We ran r²SCAN on YMgPS (P3m1) and found that its total magnetic moment per atom is 0.00 μ_B/atom.

We ran r2SCAN+rVV10 on BaPt₂Bi₂ (P2₁/m) and found that its atomic volume is 26.0 Å3/atom.

When MoSeS (molybdenum sulfoselenide) (P6̄m2) is calculated with HSE06+D3, the calculated smallest direct band-gap energy Eg,dir is 1.36 eV, the mass per unit volume is 6.48 g/cm^3 and the formation energy with respect to competing phases is 12 meV atom⁻¹.

We ran HSE06+D3 on In2AlAsSe3 (P3m1) and found that its atomic volume is 24.9 Å3/atom.